glassy Y2Si2O7, reaction Y-O + HF → Y-F + H-O of one molecule with one Y-O bond, at one 2.19 Å bond picked as typical, with the attacked Y bonded to 7 O, and the leaving O to 1 Si and 2 Y at angles of 97° and 123° to the bond, in the product
functional: r2SCAN+rVV10
remark: a learned potential made the glass; other bonds change too; the molecule falls apart with no barrier; the attacked bond doesn't fully break
distance from the attacked Y to the leaving O: 2.35 Å
distance from the attacked Y to the molecule's F: 2.15 Å
distance from the molecule's F to the transferred H: 1.86 Å
distance from the leaving O to the transferred H: 0.97 Å